{"compound": "tetragonal RhCo3Ni2Ga6", "space_group": "I4/mmm", "system": "in the RhCo3Ni2Al6 lattice", "method": "DFT-PBEsol", "remark": "doubtful", "maximum local spin moment [μ_B]": 0.439}